Calculated properties

## Y2ZnAl (space group Amm2, #38)
DFT-LDA results
near-Fermi-level density of states (DOS, window half-width ≈ 0.2 eV): 1.124 states/eV per atom
Fermi-surface average of vF: 2.378 10⁵ m/s

## Mg3PtGa3Ge2 (space group P-62m, #189)
HISS results
near-Fermi-level density of states (DOS, window half-width ≈ 0.2 eV): 0.152 states/eV per atom

## TiRhCuGa (space group F-43m, #216), +2.4% isotropic strain within the (111) plane
hybrid DFT (HSE06) results
near-Fermi-level density of states (DOS, window half-width ≈ 0.2 eV): 0.621 states/eV per atom
Fermi-surface average of vF: 3.786 10⁵ m/s
elastic strain energy: 14.01 meV atom⁻¹
mean in-plane stress σ∥ (positive = tensile): 6.782 GPa

## Ge8SiC (space group Imm2, #44), under biaxial strain of -3.6% in the (001) plane, other dimensions fixed
vdW-DF-C09 results
near-Fermi-level density of states (DOS, window half-width ≈ 0.2 eV): 0.088 states/eV per atom
elastic strain energy: 31.63 meV atom⁻¹
mean in-plane stress σ∥ (positive = tensile): -7.467 GPa

## AlAu3 (space group Pm-3m, #221)
HISS results
near-Fermi-level density of states (DOS, window half-width ≈ 0.2 eV): 0.248 states/eV per atom
Fermi-surface average of vF: 13.63 10⁵ m/s

## TaPdGeSi (space group Pmn2_1, #31)
optPBE-vdW results
near-Fermi-level density of states (DOS, window half-width ≈ 0.2 eV): 0.564 states/eV per atom

## LaGaSi (space group P-6m2, #187)
revTPSS results
near-Fermi-level density of states (DOS, window half-width ≈ 0.2 eV): 0.253 states/eV per atom
Fermi-surface average of vF: 4.573 10⁵ m/s

## ScRuCoIn (space group F-43m, #216)
rSCAN results
near-Fermi-level density of states (DOS, window half-width ≈ 0.2 eV): 0.935 states/eV per atom
Fermi-surface average of vF: 2.932 10⁵ m/s

## Pt4Au (space group I4/m, #87)
hybrid DFT (HSE06) results
remark: doubtful: it relaxed to a cell whose proportions differ from the given one's by over 8%
near-Fermi-level density of states (DOS, window half-width ≈ 0.2 eV): 0.577 states/eV per atom

## VB3 (space group R-3m, #166)
TM results
near-Fermi-level density of states (DOS, window half-width ≈ 0.2 eV): 0.289 states/eV per atom

## Au3Li (space group P4/mmm)
HISS results
near-Fermi-level density of states (DOS, window half-width ≈ 0.2 eV): 0.198 states/eV per atom

## WMoRh2 (space group I4/mmm, #139)
hybrid DFT (HSE06) results
near-Fermi-level density of states (DOS, window half-width ≈ 0.2 eV): 0.366 states/eV per atom
Fermi-surface average of vF: 9.112 10⁵ m/s

## zirconium monosulfide (space group P4/nmm, #129), under biaxial strain of +1.6% in the (110) plane, other dimensions fixed
DFT (r2SCAN) results
near-Fermi-level density of states (DOS, window half-width ≈ 0.2 eV): 0.670 states/eV per atom
elastic strain energy: 8.468 meV atom⁻¹
mean in-plane stress σ∥ (positive = tensile): 4.354 GPa

## Zr2VAl3 (space group R-3m, #166), uniaxial [0001] strain of -1.2%
HSE12s results
near-Fermi-level density of states (DOS, window half-width ≈ 0.2 eV): 0.400 states/eV per atom
spin polarisation near the Fermi level: 25.82 %
maximum atom-resolved spin moment: 2.261 Bohr magnetons

## NbWAu2 (space group Pmmm)
AM05 results
near-Fermi-level density of states (DOS, window half-width ≈ 0.2 eV): 0.863 states/eV per atom
Fermi-surface average of vF: 4.484 10⁵ m/s

## Ti4IrAg (space group P4/mmm, #123)
HISS results
near-Fermi-level density of states (DOS, window half-width ≈ 0.2 eV): 0.280 states/eV per atom

## W2N (space group P63/mmc)
OFR2 results
near-Fermi-level density of states (DOS, window half-width ≈ 0.2 eV): 0.617 states/eV per atom

## LaSc2NC2 (space group P-3m1, #164)
DFT (PBEsol) results
near-Fermi-level density of states (DOS, window half-width ≈ 0.2 eV): 0.956 states/eV per atom

## Ti3NbCN3 (space group R3m, #160)
DFT (r2SCAN) results
near-Fermi-level density of states (DOS, window half-width ≈ 0.2 eV): 0.375 states/eV per atom

## PtIrNi2Al4 (space group Pmm2, #25)
DFT-LDA results
remark: doubtful: the k-mesh, or the interpolation on it, may be too coarse
near-Fermi-level density of states (DOS, window half-width ≈ 0.2 eV): 0.337 states/eV per atom

## NiSi2P3 (space group Imm2, #44)
SCAN+rVV10 results
near-Fermi-level density of states (DOS, window half-width ≈ 0.2 eV): 0.214 states/eV per atom

## TiNbMo (space group Imma, #74)
optB86b-vdW results
near-Fermi-level density of states (DOS, window half-width ≈ 0.2 eV): 1.136 states/eV per atom

## Zr2TiNi (space group P4/mmm, #123)
DFT (PBEsol) results
near-Fermi-level density of states (DOS, window half-width ≈ 0.2 eV): 0.991 states/eV per atom
Fermi-surface average of vF: 2.841 10⁵ m/s
arithmetic mean of the Voigt and Reuss shear moduli: 43.32 GPa
Hill Young's modulus EH: 116.5 GPa
C11: 199.0 GPa
C12: 76.78 GPa

## Mn2CoSn3 (space group Cmmm, #65)
DFT (PBEsol) results
near-Fermi-level density of states (DOS, window half-width ≈ 0.2 eV): 0.704 states/eV per atom
spin polarisation near the Fermi level: -51.97 %
arithmetic mean of the Voigt and Reuss shear moduli: 61.19 GPa
Hill Young's modulus EH: 157.6 GPa
maximum atom-resolved spin moment: 2.246 Bohr magnetons
Poisson's ratio (Voigt–Reuss–Hill average): 0.288